r²SCAN+DMFT on the frontier bands at 600 K run on orthorhombic vanadium sesquioxide (No. 60), bands: r2scan, kelvin: 600 finished: instantaneous on-site magnetic moment along a single axis from dynamical mean-field theory applied to the frontier bands = 1.98 μB
DFT-r2SCAN run on (11-21)-oriented hexagonal Ti2CuZn3 surface (No. 194) finished: surface energy γ = 1.88 J/m²